First-principles data

## Ag3Sc5(103) slab (P4/mmm, tetragonal)
r²SCAN results
specific surface energy: 1.26 J m-2

## Ga4C3(0001) slab (R-3m, rhombohedral)
r²SCAN results
specific surface energy: 0.49 J m-2

## pyrochlore samarium zirconate(111) slab
r²SCAN results
remark: may be polar
specific surface energy: 1.64 J m-2

## InZn2AgS4(101) slab (I-4, tetragonal)
r²SCAN+rVV10 results
specific surface energy: 0.81 J m-2

## AlCuTeSe(20-1) slab (Cc, monoclinic)
r²SCAN+rVV10 results
specific surface energy: 0.55 J m-2

## Y4CoCu3 (Pm), (10-1) surface
r²SCAN results
specific surface energy: 1.18 J m-2

## Ni2Hf2Si3(20-1) slab (C2/m, monoclinic), non-spin-polarized
r²SCAN results
specific surface energy: 1.69 J m-2

## SnZnMgO4(001) slab (Imma, orthorhombic)
r²SCAN results
specific surface energy: 1.51 J m-2

## MgCdZn2S4 (I-42m), (001) surface
r²SCAN+rVV10 results
specific surface energy: 0.83 J m-2

## RhZr3(100) slab (I-42m, tetragonal)
r²SCAN results
specific surface energy: 1.74 J m-2

## Ga (elemental gallium) (C2/c, monoclinic), (110) surface
r²SCAN results
specific surface energy: 0.54 J m-2
experimental value: Ga (Cmce): mean surface energy = 0.77 J/m² (293 K)

## Dy5Sb2(010) slab (Cmcm, orthorhombic)
r²SCAN+rVV10 results
specific surface energy: 0.99 J m-2